First-principles data

| Crystal | Symmetry | Case | Functional | Lowest optical phonon frequency at Γ (imaginary shown as negative) [cm⁻¹] |
|---|---|---|---|---|
| BN | - | 2D form, biaxial strain ε_∥ = -1% | GFN1-xTB (tight binding) | 684.4 |
| NbP (niobium phosphide) | I41md, No. 109 | under biaxial strain of -0.5% in the (001) plane | DFT (r2SCAN) | 181.3 |